Calculated properties

| formula | system | method | remark | Eth (thermochemical, 0 K) [eV] |
|---|---|---|---|---|
| gas-phase dissociative ionization e⁻ + Rh(iPr-amd)(CO)2 → Rh(iPr-amd)(CO)⁺ + CO + 2 e⁻ | iPr-amd: N,N'-diisopropylacetamidinato | PBE0-D3(BJ)//ωB97X-D3(BJ) | not checked against measurements | 8.94 |
| gas-phase dissociative ionization e⁻ + IrMeF → IrF + CH3⁺ + 2 e⁻ | - | r²SCAN-D4//ωB97X-D3(BJ) | not checked against measurements; includes a large, rough spin-orbit shift; a ground state's spin is unsure | 12.93 |
| W(NH₂)⁻ + O dissociation channel of electron attachment to an isolated WO(NH₂) molecule | - | CCSD(T)//ωB97X-D3(BJ) | not checked against measurements | 6.77 |
| gas-phase dissociative ionization e⁻ + Mo(NtBu)2Br2 → Mo(NtBu)Br2 + NtBu⁺ (rearranged) + 2 e⁻ | - | ωB97M-V//ωB97X-D3(BJ) | not checked against measurements; the double hybrid and the other functionals disagree | 10.19 |
| SiHI₂⁻ + Cl dissociation channel of electron attachment to an isolated SiHClI₂ molecule | - | CCSD(T)//ωB97X-D3(BJ) | not checked against measurements | 1.64 |
| Ir(OH)⁻ formation through loss of neutral OH in DEA to gaseous Ir(OH)₂ | - | ωB97M-V//ωB97X-D3(BJ) | not checked against measurements; a ground state's spin is unsure; spin-contaminated | 2.75 |
| the gas-phase dissociative electron attachment e⁻ + Ni(OH)2 → Ni(OH) + OH⁻ | - | r²SCAN-D4//ωB97X-D3(BJ) | not checked against measurements | 2.61 |
| reaction SiFCl₂I(g) + e⁻ → SiFCl₂⁺(g) + I⁻(g) + e⁻ | - | r²SCAN-D4//ωB97X-D3(BJ) | not checked against measurements | 8.36 |
| gas-phase dissociative electron attachment e⁻ + Ir(PMe3) → Ir⁻ + PMe3 | - | PBE0-D3(BJ)//ωB97X-D3(BJ) | not checked against measurements | 1.32 |
| gas-phase ion-pair formation e⁻ + FeCp(SiH3)(CO) → FeCp(SiH3)⁻ + CO⁺ + e⁻ | - | r²SCAN-D4//ωB97X-D3(BJ) | not checked against measurements | 14.28 |
| the gas-phase dissociative ionization e⁻ + Ti(SiCl3)Cl3 → TiCl3 + SiCl3⁺ + 2 e⁻ | - | ωB97M-V//ωB97X-D3(BJ) | not checked against measurements | 9.41 |
| the gas-phase ion-pair formation e⁻ + RuMeF → RuMe⁺ + F⁻ + e⁻ | - | r²SCAN-D4//ωB97X-D3(BJ) | not checked against measurements; a ground state's spin is unsure | 8.88 |
| gas-phase dissociative electron attachment e⁻ + TiCpCl → TiCl⁻ + Cp | - | ωB97M-V//ωB97X-D3(BJ) | not checked against measurements | 3.43 |
| Co(NO)(PF₃)⁻ formation through loss of neutral CO in DEA to gaseous Co(CO)(NO)(PF₃) | - | B2GP-PLYP-D3(BJ)//ωB97X-D3(BJ) | not checked against measurements | 0.10 |
| CF₂C⁻ + F dissociation channel of electron attachment to an isolated C₂F₃ molecule | parent molecule: trifluorovinyl radical | ωB97M-V//ωB97X-D3(BJ) | not checked against measurements | 2.17 |
| reaction TeOCl₂(g) + e⁻ → TeCl₂⁺(g) + O⁻(g) + e⁻ | - | CCSD(T)//ωB97X-D3(BJ) | not checked against measurements | 11.20 |
| gas-phase dissociative ionization e⁻ + SnCl2(py) → SnCl(py) + Cl⁺ + 2 e⁻ | py: pyridine | B2GP-PLYP-D3(BJ)//ωB97X-D3(BJ) | not checked against measurements | 16.97 |
| the gas-phase dissociative electron attachment e⁻ + AlCl(NH2) → Al(NH2) + Cl⁻ | - | CCSD(T)//ωB97X-D3(BJ) | not checked against measurements | -0.26 |
| gas-phase DI channel e⁻ + RuCl₂(NH₂) → 2e⁻ + RuCl(NH₂)⁺ + Cl | - | r²SCAN-D4//ωB97X-D3(BJ) | not checked against measurements | 11.56 |
| the gas-phase dissociative ionization e⁻ + Ru(C2Me2)(CO)3 → Ru(CO)3⁺ + MeC≡CMe + 2 e⁻ | C2Me2: 2-butyne | B2GP-PLYP-D3(BJ)//ωB97X-D3(BJ) | not checked against measurements | 9.81 |
| gas-phase DEA channel AlCl(NH₂)₂ + e⁻ → AlCl(NH₂) + NH₂⁻ | - | r²SCAN-D4//ωB97X-D3(BJ) | not checked against measurements | 3.78 |
| the gas-phase ion-pair formation e⁻ + SiH(SiH3)2 → Si(SiH3)2⁺ + H⁻ + e⁻ | - | PBE0-D3(BJ)//ωB97X-D3(BJ) | not checked against measurements | 10.27 |
| the gas-phase dissociative ionization e⁻ + CHF2CF2CHF2 → CHF2CF2⁺ + CHF2 + 2 e⁻ | parent molecule: 1,1,2,2,3,3-hexafluoropropane | B2GP-PLYP-D3(BJ)//ωB97X-D3(BJ) | this method's mean absolute error is over its lab check's limit | 12.75 |
| the gas-phase dissociative ionization e⁻ + InH3(C2H4) → InH3 + C2H4⁺ + 2 e⁻ | - | PBE0-D3(BJ)//ωB97X-D3(BJ) | not checked against measurements | 10.56 |
| dissociative electron ionisation of an isolated CrCl₂ molecule giving neutral CrCl, Cl⁺ and 2 outgoing electrons | - | PBE0-D3(BJ)//ωB97X-D3(BJ) | not checked against measurements | 16.72 |
| the gas-phase dissociative electron attachment e⁻ + Co(allyl) → Co⁻ + allyl | - | B2GP-PLYP-D3(BJ)//ωB97X-D3(BJ) | not checked against measurements | 0.97 |
| electron-impact ion-pair formation of Ni⁺ and Cl⁻ from gas-phase NiCl | - | CCSD(T)//ωB97X-D3(BJ) | not checked against measurements | 7.86 |
| the gas-phase dissociative ionization e⁻ + TiF4(NHMe2) → TiF3(NHMe2)⁺ + F + 2 e⁻ | - | PBE0-D3(BJ)//ωB97X-D3(BJ) | not checked against measurements | 12.07 |
| e + RhH(CO)₄ → CO + RhH(CO)₃+ + 2e (dissociative ionization, gas phase) | - | ωB97M-V//ωB97X-D3(BJ) | not checked against measurements; far from the other functionals | 8.85 |
| gas-phase dissociative ionization e⁻ + ZrCp(NH2) → ZrCp⁺ + NH2 + 2 e⁻ | - | r²SCAN-D4//ωB97X-D3(BJ) | not checked against measurements | 9.71 |
| gas-phase ion-pair formation e⁻ + SiMe(OEt) → Si(OEt)⁺ + CH3⁻ + e⁻ | - | B2GP-PLYP-D3(BJ)//ωB97X-D3(BJ) | not checked against measurements | 9.13 |
| CH₃CFCH₃⁻ + H dissociation channel of electron attachment to an isolated CH₃CHFCH₃ molecule | parent molecule: 2-fluoropropane | CCSD(T)//ωB97X-D3(BJ) | not checked against measurements | 3.97 |